DFT results

At the HLE16 level, triclinic GaAl₃Ca₄As₄O₄ (P1) shows an ε∞ (isotropic average) of 5.653 and a long-wavelength index of refraction (isotropic average) of 2.377.

At the r2SCAN+D3(BJ) level, HfZrGe2O8 (I-4m2) (+3% biaxial strain in the (100) plane, other dimensions held) shows an ε∞ (isotropic average) of 4.166 and a long-wavelength index of refraction (isotropic average) of 2.041.

At the r2SCAN+D4 level, rhombohedral Al₂Zn₃Se₆ (R3) shows an ε∞ (isotropic average) of 5.790, a long-wavelength index of refraction (isotropic average) of 2.406 and a signed birefringence (nε − nω) of 0.029.

At the DFT-PBEsol level, orthorhombic BiAuKCs (Ama2) (remark: doubtful) shows an ε∞ (isotropic average) of 8.730 and a long-wavelength index of refraction (isotropic average) of 2.955.